DFT results

Compound & Symmetry & Method & Bulk modulus [GPa] \\
\hline
RbAlO$_2$ & I-42d & r2SCAN meta-GGA & 76 \\